Calculated properties

According to LAK on r2SCAN geometries, an O atom (bonded to 4 Zn; 3.24 Å from the defect) at interstitial H (charge -1; as H on metal; nearest metals Zn at 1.6 Å, Zn at 1.8 Å, Zn at 3.0 Å, Zn at 3.0 Å and Zn at 3.2 Å) in non-crystalline Ga-Zn oxide of metal composition Ga:Zn = 1:5 (remark: such values missed their lab check; a learned potential made the glass; usually not the lowest form at this charge) has a quadrupole coupling C_Q of ¹⁷O of -2.22 MHz.
According to HSE06 on r2SCAN geometries, an O atom (bonded to 4 In; 3.18 Å from the defect) at interstitial H (charge -1; as a hydroxyl; nearest metals In at 2.4 Å, In at 2.6 Å, In at 2.8 Å, In at 2.8 Å and In at 3.5 Å) in non-crystalline In-Ga oxide of metal composition In:Ga = 3:1 (remark: such values missed their lab check; a learned potential made the glass; it may ionize in a larger cell; metals trap two of the electrons, and in HSE06 such forms are almost never as stable as charge +1; includes a lasting rearrangement of the glass; the sign means little, as η is near 1) has a quadrupole coupling C_Q of ¹⁷O of -1.50 MHz.
According to LAK on r2SCAN geometries, an O atom (bonded to 1 In and 2 Ga; 3.26 Å from the defect) at interstitial H (charge -1; as a hydroxyl; nearest metals Ga at 2.4 Å, In at 2.6 Å, Ga at 2.7 Å, Ga at 2.9 Å and Ga at 2.9 Å) in non-crystalline In-Ga oxide of metal composition In:Ga = 1:5 (remark: such values missed their lab check; a learned potential made the glass; metals trap two of the electrons, and in HSE06 such forms are almost never as stable as charge +1) has a quadrupole coupling C_Q of ¹⁷O of 5.97 MHz.
According to HSE06 on r2SCAN geometries, an O atom (bonded to 2 In and 2 Zn; 3.04 Å from the defect) at an O vacancy (charge 0; the missing O was bonded to 4 Zn; nearest metals Zn at 1.6 Å, Zn at 1.7 Å, Zn at 1.8 Å, Zn at 2.0 Å and Zn at 3.4 Å) in non-crystalline In-Zn oxide of metal composition In:Zn = 1:5 (remark: such values missed their lab check; a learned potential made the glass) has a quadrupole coupling C_Q of ¹⁷O of 2.63 MHz.
At the LAK on r2SCAN geometries level, an O atom (bonded to 2 Ga and 1 Zn; 3.62 Å from the defect) at an O vacancy with one H 3.7 Å away (charge -1; as H on metal; the missing O was bonded to 2 Ga and 1 Zn; the metals nearest to the vacant site are Zn at 1.4 Å, In at 1.9 Å, Zn at 2.3 Å, Ga at 3.0 Å and Zn at 3.3 Å) in a-InGaZnO (In:Ga:Zn = 1:1:2) (remark: such values missed their lab check; a learned potential made the glass; metals trap two of the electrons, and in HSE06 such forms are almost never as stable as charge +1) shows a quadrupole coupling C_Q of ¹⁷O of 4.61 MHz.
According to HSE06 on r2SCAN geometries, an O atom (bonded to 2 In and 1 Ga; to 3 In and 1 Ga without the defect; 2.61 Å from the defect) at interstitial H (charge -1; as a hydroxyl; nearest metals Ga at 2.4 Å, In at 2.5 Å, In at 2.7 Å, In at 2.7 Å and In at 2.8 Å) in non-crystalline In-Ga oxide of metal composition In:Ga = 2:1 (remark: such values missed their lab check; a learned potential made the glass; metals trap two of the electrons, and in HSE06 such forms are almost never as stable as charge +1) has a quadrupole coupling C_Q of ¹⁷O of -3.51 MHz.
At the r2SCAN level, an O atom (bonded to 2 In, 1 Ga and 1 Zn; 3.77 Å from the defect) at an O vacancy holding two H (charge +2; as one H on metal and a hydroxyl; the missing O was bonded to 2 In and 1 Ga; nearest metals In at 2.0 Å, In at 2.1 Å, Ga at 2.8 Å, Ga at 3.0 Å and Ga at 3.4 Å) in a-InGaZnO (In:Ga:Zn = 3:2:1) (remark: such values missed their lab check; a learned potential made the glass) shows a quadrupole coupling C_Q of ¹⁷O of -2.52 MHz and a field-gradient asymmetry η of 0.31.
At the r2SCAN level, an O atom (bonded to 1 In and 3 Zn; 3.24 Å from the defect) at interstitial H (charge -1; as a hydroxyl; nearest metals Zn at 2.4 Å, Zn at 2.5 Å, In at 2.9 Å, Zn at 3.0 Å and In at 3.1 Å) in non-crystalline In-Zn oxide of metal composition In:Zn = 1:2 (remark: such values missed their lab check; a learned potential made the glass; it may ionize in a larger cell; metals trap two of the electrons, and in HSE06 such forms are almost never as stable as charge +1; includes a lasting rearrangement of the glass) shows a quadrupole coupling C_Q of ¹⁷O of 0.57 MHz and a field-gradient asymmetry η of 0.89.
At the HSE06 on r2SCAN geometries level, an O atom (bonded to 3 Ga; 3.48 Å from the defect) at an O vacancy with two H 3.4 and 5.8 Å away (charge +2; as one H on metal and a hydroxyl; the missing O was bonded to 2 Ga and 1 Zn; the metals nearest to the vacant site are Ga at 1.7 Å, Ga at 2.0 Å, Zn at 2.2 Å, Ga at 3.3 Å and Zn at 3.4 Å) in non-crystalline Ga-Zn oxide of metal composition Ga:Zn = 2:1 (remark: such values missed their lab check; a learned potential made the glass; includes a lasting rearrangement of the glass) shows a quadrupole coupling C_Q of ¹⁷O of 5.15 MHz.
At the LAK on r2SCAN geometries level, an O atom (bonded to 1 Ga and 3 Zn; 2.59 Å from the defect) at an O vacancy holding one H (charge -1; as H on metal; the missing O was bonded to 1 In, 1 Ga and 2 Zn; nearest metals Zn at 1.9 Å, Zn at 2.0 Å, Ga at 2.0 Å, In at 2.2 Å and Zn at 2.8 Å) in a-InGaZnO (In:Ga:Zn = 1:3:6) (remark: such values missed their lab check; a learned potential made the glass; it may ionize in a larger cell; metals trap two of the electrons, and in HSE06 such forms are almost never as stable as charge +1) shows a quadrupole coupling C_Q of ¹⁷O of -1.68 MHz.
At the r2SCAN level, an O atom (bonded to 2 In and 2 Ga; 2.83 Å from the defect) at interstitial H (charge +1; as a hydroxyl; nearest metals In at 2.5 Å, In at 2.5 Å, In at 2.7 Å, Ga at 2.7 Å and Ga at 2.7 Å) in non-crystalline In-Ga oxide of metal composition In:Ga = 1:2 (remark: such values missed their lab check; a learned potential made the glass) shows a quadrupole coupling C_Q of ¹⁷O of 3.01 MHz and a field-gradient asymmetry η of 0.37.
At the r2SCAN level, an O atom (bonded to 3 In and 1 Zn at 1.91 to 2.38 Å) in a-InGaZnO (In:Ga:Zn = 5:1:3) (defect-free, quenched sample 5) (remark: such values missed their lab check; a learned potential made the glass) shows a quadrupole coupling C_Q of ¹⁷O of 1.84 MHz and a field-gradient asymmetry η of 0.77.
At the r2SCAN level, an O atom (bonded to 2 Ga and 1 Zn; 1.44 Å from the defect) at interstitial H (charge -1; as a hydroxyl; nearest metals Ga at 2.3 Å, Ga at 2.4 Å, Ga at 2.6 Å, Ga at 2.7 Å and Zn at 3.1 Å) in non-crystalline Ga-Zn oxide of metal composition Ga:Zn = 5:1 (remark: such values missed their lab check; a learned potential made the glass; metals trap two of the electrons) shows a quadrupole coupling C_Q of ¹⁷O of -6.12 MHz and a field-gradient asymmetry η of 0.24.
At the HSE06 on r2SCAN geometries level, an O atom (bonded to 2 In and 1 Zn; 3.30 Å from the defect) at an O vacancy holding one H (charge -1; as H on metal; the missing O was bonded to 3 In and 1 Zn; nearest metals In at 1.8 Å, In at 2.3 Å, Zn at 2.7 Å, In at 3.7 Å and In at 3.8 Å) in non-crystalline In-Zn oxide of metal composition In:Zn = 2:1 (remark: such values missed their lab check; a learned potential made the glass; it may ionize in a larger cell; metals trap two of the electrons, and in HSE06 such forms are almost never as stable as charge +1) shows a quadrupole coupling C_Q of ¹⁷O of 4.30 MHz.
At the HSE06 on r2SCAN geometries level, an O atom (bonded to 1 In, 1 Ga and 2 Zn at 1.83 to 2.37 Å) in amorphous In-Ga-Zn oxide (In:Ga:Zn = 4:1:1) (defect-free, quenched sample 5) (remark: such values missed their lab check; a learned potential made the glass) shows a quadrupole coupling C_Q of ¹⁷O of 3.61 MHz.
According to HSE06 on r2SCAN geometries, an O atom (of a hydroxyl; neighbours Ga at 2.01 Å (which has 5 O), Zn at 2.02 Å (5 O), Ga at 2.21 Å (5 O); H at 0.976 Å; 0.98 Å from the defect) at two interstitial H from a split H2 (charge 0; as one H on metal and a hydroxyl; the metals nearest to either H are Zn at 1.6 Å, Ga at 2.4 Å, Zn at 2.5 Å, Ga at 2.6 Å and Zn at 2.7 Å) in InGaZnO4 in a low-density amorphous state at 5.53 g/cm³ (remark: such values missed their lab check; a learned potential made the glass) has a quadrupole coupling C_Q of ¹⁷O of -5.22 MHz and a field-gradient asymmetry η of 0.60.
At the LAK on r2SCAN geometries level, an O atom (bonded to 2 In and 2 Zn; 3.40 Å from the defect) at an O vacancy (charge +2; the missing O was bonded to 1 In and 3 Zn; nearest metals Zn at 2.2 Å, In at 2.3 Å, Zn at 2.3 Å, Zn at 2.9 Å and Zn at 3.7 Å) in a-InGaZnO (In:Ga:Zn = 5:1:6) (remark: such values missed their lab check; a learned potential made the glass; includes a lasting rearrangement of the glass) shows a quadrupole coupling C_Q of ¹⁷O of 2.28 MHz.
At the LAK on r2SCAN geometries level, an O atom (bonded to 3 In; 3.72 Å from the defect) at an O vacancy (charge +2; the missing O was bonded to 2 In and 1 Zn; nearest metals In at 1.7 Å, In at 2.4 Å, Zn at 2.8 Å, Ga at 3.1 Å and Zn at 3.5 Å) in a-InGaZnO (In:Ga:Zn = 2:1:2) (remark: such values missed their lab check; a learned potential made the glass) shows a quadrupole coupling C_Q of ¹⁷O of 2.53 MHz.
According to HSE06 on r2SCAN geometries, an O atom (bonded to 2 In and 2 Ga; 2.97 Å from the defect) at interstitial H (charge +1; as a hydroxyl; nearest metals Ga at 2.4 Å, Ga at 2.5 Å, Ga at 3.2 Å, Ga at 3.2 Å and In at 3.5 Å) in a-InGaZnO (In:Ga:Zn = 2:3:1) (remark: such values missed their lab check; a learned potential made the glass; includes a lasting rearrangement of the glass) has a quadrupole coupling C_Q of ¹⁷O of -3.51 MHz.
At the r2SCAN level, an O atom (bonded to 2 Ga and 1 Zn at 1.81 to 1.96 Å) in a-InGaZnO (In:Ga:Zn = 1:4:1) (defect-free, quenched sample 5) (remark: such values missed their lab check; a learned potential made the glass) shows a quadrupole coupling C_Q of ¹⁷O of 6.15 MHz and a field-gradient asymmetry η of 0.42.
According to LAK on r2SCAN geometries, an O atom (bonded to 1 Ga and 2 Zn; 2.77 Å from the defect) at an O vacancy with one H 4.0 Å away (charge -1; as H on metal; the missing O was bonded to 1 Ga and 2 Zn; the metals nearest to the vacant site are Zn at 1.4 Å, Zn at 1.7 Å, Ga at 2.1 Å, Ga at 3.1 Å and Zn at 3.2 Å) in non-crystalline Ga-Zn oxide of metal composition Ga:Zn = 1:2 (remark: such values missed their lab check; a learned potential made the glass; metals trap two of the electrons, and in HSE06 such forms are almost never as stable as charge +1) has a quadrupole coupling C_Q of ¹⁷O of -2.80 MHz.
At the r2SCAN level, an O atom (bonded to 2 Ga and 1 Zn; to 1 In, 2 Ga and 1 Zn without the defect; 3.66 Å from the defect) at an O vacancy holding one H (charge -1; as H on metal; the missing O was bonded to 2 In, 1 Ga and 1 Zn; nearest metals Ga at 2.1 Å, In at 2.2 Å, Zn at 2.2 Å, In at 2.4 Å and Zn at 3.2 Å) in a-InGaZnO (In:Ga:Zn = 1:3:2) (remark: such values missed their lab check; a learned potential made the glass; it may ionize in a larger cell; metals trap two of the electrons, and in HSE06 such forms are almost never as stable as charge +1) shows a quadrupole coupling C_Q of ¹⁷O of 4.39 MHz and a field-gradient asymmetry η of 0.74.
According to r2SCAN, an O atom (bonded to 3 Ga; 2.21 Å from the defect) at an O vacancy holding two H (charge +2; as one H on metal and a hydroxyl; the missing O was bonded to 3 Ga; nearest metals Ga at 1.8 Å, Ga at 1.9 Å, Ga at 2.3 Å, Ga at 3.0 Å and Ga at 3.7 Å) in amorphous Ga2O3 (a-Ga2O3) (remark: such values missed their lab check; a learned potential made the glass; the sign means little, as η is near 1) has a quadrupole coupling C_Q of ¹⁷O of -4.63 MHz and a field-gradient asymmetry η of 0.94.
At the r2SCAN level, an O atom (bonded to 1 In and 3 Zn at 1.91 to 2.25 Å) in a-InGaZnO (In:Ga:Zn = 1:1:4) (defect-free, quenched sample 5) (remark: such values missed their lab check; a learned potential made the glass) shows a quadrupole coupling C_Q of ¹⁷O of 3.72 MHz and a field-gradient asymmetry η of 0.87.